DFT results

HfZr<sub>3</sub>O<sub>8</sub> (#111) (under biaxial strain of -1% in the (001) plane) was studied in LDA, where its calculated smallest direct gap equals 4.241 eV.
TaTiSi<sub>2</sub> (#65) (under biaxial strain of -1% in the (001) plane) was studied in PBE, where its V/N equals 15.2 Å^3/atom.
AgSn<sub>8</sub>Sb (#21) was studied in PBE (remark: doubtful), where its density of electronic states g(E) within roughly 0.2 eV on either side of the Fermi level equals 0.537 states/eV per atom.
Within LDA, Fe2GaAs (P21) (-2% biaxial strain in the (001) plane) is found to have a cell length a of 4.450 Å, a cell parameter along the b axis of 4.449 Å, a c-axis lattice parameter of 4.686 Å, a ρ<sub>calc</sub> of 9.185 g/cm3, a ⟨d<sub>NN</sub>⟩ of 2.291 Å and a minimum distance from Ga to its nearest neighbors of 2.319 Å.
tetragonal molybdenum monoboride was studied in LDA (remark: doubtful: the average over energy may be far from the value at the Fermi level itself, and can even change the other way), where its density of electronic states g(E) within roughly 0.2 eV on either side of the Fermi level equals 0.323 states/eV per atom.
Sn<sub>4</sub>SSe<sub>2</sub>Te (#6) was studied in LAK, where its calculated smallest direct gap equals 0.991 eV.
Within LDA, Ti<sub>4</sub>Si<sub>3</sub>Ge (#65) ([010]–[001] shear strain: +3.6%) is found to have a density of electronic states g(E) within roughly 0.2 eV on either side of the Fermi level of 0.550 states/eV per atom, a strain energy E<sub>s</sub> of -0.461 meV/atom and a shear stress τ of -0.140 GPa.
BiSH (#129) was studied in SevenNet-0 (machine-learned potential) (remark: doubtful: it relaxed to a cell whose proportions differ from the given one's by over 8%), where its elastic stiffness constant C<sub>11</sub> equals 135.9 GPa, its elastic stiffness constant C<sub>12</sub> equals 73.19 GPa, its elastic stiffness constant C<sub>13</sub> equals 92.94 GPa, its elastic stiffness constant C<sub>33</sub> equals 111.1 GPa and its elastic stiffness constant C<sub>44</sub> equals -4.97 GPa.
LaCu<sub>4</sub>Ni (#65) was studied in PBEsol, where its cell length a equals 5.071 Å, its cell parameter along the b axis equals 8.814 Å, its c-axis lattice parameter equals 3.993 Å, its ρ<sub>calc</sub> equals 8.407 g/cm3, its ⟨d<sub>NN</sub>⟩ equals 2.546 Å and its minimum distance from Cu to its nearest neighbors equals 2.462 Å.
Ir<sub>2</sub>Pd<sub>2</sub>Si<sub>3</sub>Ge (#6) was studied in PBE, where its mean distance d<sub>avg</sub> of the 10 nearest atoms from the Ir site equals 2.676 Å.
orthorhombic ReW$_2$NbSe$_8$ (Pmm2, orthorhombic) was studied in rev-vdW-DF2, where its E<sub>f</sub> equals -0.62 eV/atom.
zinc blende SnGe ([110]–[001] shear strain: +1.5%) was studied in PBE, where its calculated band gap E<sub>g</sub> equals 0.00 eV.
Within MACE-MPA-0+D3(BJ) (machine-learned potential), Hf<sub>3</sub>Zr<sub>3</sub>Ti<sub>2</sub>O<sub>16</sub> (#5) is found to have a V/N of 11.1 Å^3/atom.
YAl<sub>2</sub>BO<sub>6</sub> (#155) was studied in MACE-MPA-0 (machine-learned potential), where its V/N equals 9.7 Å^3/atom.
A two-dimensional structure of germanium monoxide (GeO) was studied in r2SCAN, where its ionisation energy equals 6.06 eV.
LuBiAl2O6 (Fm-3m) (at 3 GPa) was studied in PBE, where its calculated band gap E<sub>g</sub> equals 2.10 eV.